Simulation summary

Tl3AsSe3 [R3m], neutral Se interstitial, 28-atom cell, from the pure elements; PBEsol; formation energy E<sub>f</sub>: 0.50 eV
Hf2S3Te, neutral Te-on-S antisite (site 3 of 3) in a sheet, 36-atom cell, from the pure elements; r²SCAN; formation energy E<sub>f</sub>: 1.33 eV
Ir-Ni-Cu-Al compound IrNi<sub>2</sub>CuAl<sub>4</sub> [Pmm2], neutral missing iridium atom (VIr) (next to 8 Al, 3 Cu and 3 Ir), 32 atoms per supercell, pure elements as reference; r²SCAN; formation energy E<sub>f</sub>: 1.67 eV
Rb<sub>4</sub>AuICl<sub>2</sub> [P2/m], neutral missing iodine atom (VI), 32 atoms per supercell, pure elements as reference; PBEsol; formation energy E<sub>f</sub>: 3.49 eV
KCdBiCl<sub>6</sub> (potassium cadmium bismuth chloride) [P312], neutral fluorine interstitial (F<sub>i</sub>), 27 atoms per supercell, pure elements as reference; HSE06; formation energy E<sub>f</sub>: -0.65 eV
In<sub>4</sub>AlP<sub>2</sub>As<sub>3</sub> [Imm2], neutral indium-on-arsenic antisite (InAs) (site 3 of 3), 30 atoms per supercell, pure elements as reference; r²SCAN; formation energy E<sub>f</sub>: 3.16 eV
CaMg<sub>2</sub>PBi [P3m1], neutral missing bismuth atom (VBi), 45 atoms per supercell, pure elements as reference; MACE-MPA-0 (machine-learned potential); formation energy E<sub>f</sub>: 1.58 eV
W-Co-Pt-Cu compound W<sub>2</sub>CoPt<sub>4</sub>Cu [P4/mmm], neutral platinum-on-tungsten antisite (PtW) (next to 4 Cu and 8 Pt), 32 atoms per supercell, pure elements as reference; PET-OMat-S (machine-learned potential); formation energy E<sub>f</sub>: -2.07 eV
Sr-Ca-Ag-Al compound Sr<sub>2</sub>CaAg<sub>2</sub>Al<sub>7</sub> [C2/m], neutral strontium interstitial (Sr<sub>i</sub>), 36 atoms per supercell, pure elements as reference; PBEsol+D3(BJ) (remark: doubtful: it includes the strain energy of another functional's geometry); formation energy E<sub>f</sub>: 1.73 eV
In<sub>3</sub>Ga<sub>4</sub>P<sub>5</sub>As<sub>2</sub> [Cm], neutral phosphorus-on-indium antisite (PIn) (site 3 of 3), 42 atoms per supercell, pure elements as reference; r2SCAN+D3(BJ)-ATM; formation energy E<sub>f</sub>: 2.03 eV
Hf-Zr-Ni compound HfZrNi<sub>4</sub> [F-43m], neutral hafnium-on-zirconium antisite (HfZr), 24 atoms per supercell, pure elements as reference; HSE06 (remark: doubtful: it includes the strain energy of another functional's geometry); formation energy E<sub>f</sub>: -0.22 eV
SnPt2SSe5 [P3m1], neutral Se vacancy (site 2 of 5), 36-atom cell, from the pure elements; rev-vdW-DF2 (remark: doubtful: it includes the strain energy of another functional's geometry); formation energy E<sub>f</sub>: 2.07 eV
Li<sub>2</sub>InAlSe<sub>4</sub> (lithium indium aluminum selenide) [I-42m], neutral copper interstitial (Cu<sub>i</sub>), 40 atoms per supercell, pure elements as reference; PBEsol; formation energy E<sub>f</sub>: 1.47 eV
Pd-Cu-Sn compound Pd<sub>5</sub>CuSn<sub>2</sub> [Pbam], neutral nitrogen interstitial (N<sub>i</sub>), 32 atoms per supercell, pure elements as reference; PBEsol; formation energy E<sub>f</sub>: 3.09 eV
TaMo3Se6Te2 [Cm], neutral Se vacancy (site 3 of 6), 24-atom cell, from the pure elements; HSE06 (remark: doubtful: it includes the strain energy of another functional's geometry); formation energy E<sub>f</sub>: 2.81 eV
BaPd<sub>2</sub>PAs [I4/mmm], neutral missing phosphorus atom (VP), 30 atoms per supercell, pure elements as reference; r²SCAN; formation energy E<sub>f</sub>: 0.85 eV
Fe-Co compound Fe<sub>11</sub>Co<sub>5</sub> [P4/mmm], neutral missing cobalt atom (VCo) (site 1 of 3), 32-atom supercell, Fe-rich conditions; r²SCAN; formation energy E<sub>f</sub>: 1.96 eV
InGa<sub>3</sub>NAs<sub>3</sub> [Pm], neutral missing arsenic atom (VAs) (next to 2 Ga and 2 In), 32 atoms per supercell, pure elements as reference; PBEsol; formation energy E<sub>f</sub>: 1.34 eV
Ag-In-Au-Sn compound AgIn<sub>6</sub>Au<sub>5</sub>Sn<sub>3</sub> [P1], neutral tin-on-gold antisite (SnAu) (next to 1 Ag, 6 In and 1 Sn), 30 atoms per supercell, pure elements as reference; MS-PBEl (remark: doubtful: it includes the strain energy of another functional's geometry); formation energy E<sub>f</sub>: 1.07 eV
MnVSe<sub>3</sub> (manganese vanadium selenide) [Pm], neutral missing selenium atom (Va<sub>Se</sub>) (next to 3 Mn and 1 V), 30 atoms per supercell, pure elements as reference; mBEEF (remark: doubtful: it includes the strain energy of another functional's geometry); formation energy E<sub>f</sub>: 1.07 eV
MgCdHgTe<sub>3</sub> (magnesium cadmium mercury telluride) [P-4m2], neutral missing cadmium atom (VCd), 24 atoms per supercell, pure elements as reference; PET-OMat-S (machine-learned potential); formation energy E<sub>f</sub>: 2.45 eV
Ti<sub>3</sub>S<sub>4</sub>Se<sub>2</sub> [P3m1], neutral missing sulfur atom (VS) (site 1 of 4), 36 atoms per supercell, pure elements as reference; LDA (remark: doubtful: it includes the strain energy of another functional's geometry); formation energy E<sub>f</sub>: 2.75 eV
GaAl2N3 [I-4m2], neutral N vacancy (next to 4 Al), 54-atom cell, from the pure elements; r2SCAN+D3(BJ) (remark: doubtful: it includes the strain energy of another functional's geometry); formation energy E<sub>f</sub>: 6.74 eV
Zn<sub>7</sub>S<sub>5</sub>Te<sub>2</sub> [Cm], neutral zinc-on-tellurium antisite (ZnTe) (site 1 of 2), 28 atoms per supercell, pure elements as reference; PBEsol (remark: doubtful: it relaxed to a cell whose proportions differ from the given one's by over 8%); formation energy E<sub>f</sub>: 3.28 eV